According to DFT-r2SCAN, Zn2SiS4 (Pmc21) has a magnetic moment of 0.0 μB per atom.